Calculations on Ag2Cd3P4O14 in P-1 with DFT (r2SCAN) yield a bandgap (r2SCAN, SOC not included) of 2.40 eV.
With DFT (r2SCAN), we obtain for PtMgSr3O6 in R-3c a bandgap (r2SCAN, SOC not included) of 3.16 eV.